First-principles data

[DFT-HSE06] Ti2Pt (space group I4/mmm), Co-on-Pt substitution, 1 in 9: N(E) within ~0.4 eV of EF = 0.461 states/eV per atom
[DFT-HSE06] ScHfZnIn (space group P4mm), Hg-on-Zn substitution, 1 in 8: N(E) within ~0.4 eV of EF = 0.512 states/eV per atom
[DFT-PBEsol] CuZnAs (space group F-43m): E_form = 0.0 eV per atom
[HSE06+D3(BJ)] ThBrCl (space group P21/m), I substituting for Br, 1 in 8: substitutional energy = 0.5 eV
[DFT-PBEsol] Ti3Mo2Zn (space group P4/mmm), (101) surface plane, 9.0 Å film: electron work function = 3.5 eV
[MACE-MPA-0 (machine-learned potential)] A15 Mo3Pt (space group Pm-3n): polycrystalline longitudinal sound velocity = 5.637 km s⁻¹, aggregate shear-wave velocity VS = 2.424 km s⁻¹, θD from elastic constants = 325.4 K
[DFT-PBEsol] Na2CrF4 (space group P2_1/c), (010) surface plane, 9.4 Å film: E_surf = 0.4 J m-2
[DFT-HSE06] BaAu3Ge, (100)-cut slab, about 12 Å thick (on the ordered crystal's own axes), with Cu for the outermost Au: electron work function = 3.3 eV
[DFT-HSE06] WMnFeAl (space group F-43m), neutral Al vacancy, 32-atom cell, from the pure elements (remark: doubtful: it includes the strain energy of another functional's geometry): E_f = 1.4 eV
[DFT-PBEsol] wolframite-type magnesium molybdate (space group P2/c): conduction-band effective mass = 1.80 m0
[r2SCAN+SOC] Ba2MgAu6Si (space group R-3m), (11-20) surface plane, 10.1 Å film (remark: doubtful): N(E) within ~0.2 eV of EF = 0.405 states/eV per atom
[mTASK] indium niobate (space group P2/c), Na-on-In substitution, 1 in 4: total magnetic moment per cell = 2 Bohr magnetons, maximum atom-resolved spin moment = 0.445 Bohr magnetons
[DFT-r2SCAN] Pb5SSe4 (space group I4/m), (100) surface, 9.6 Å film: mean nearest-neighbour (NN) spacing = 2.829 Å, film thickness t from the outermost nuclear positions = 8.559 Å, minimum atomic pair distance r_min = 2.795 Å
[r2SCAN+rVV10] MgLaZnIn2 (space group I-4m2), (100) surface plane, 4.5 Å film: N(E) within ~0.2 eV of EF = 0.567 states/eV per atom
[DFT-PBEsol] RbCuO2 (space group C2/c), (100) surface plane, 15.9 Å film: E_surf = 0.5 J m-2
[r2SCAN+rVV10] KZnP (space group P63/mmc), As substituting for P, 1 in 8: substitutional energy = 0.0 eV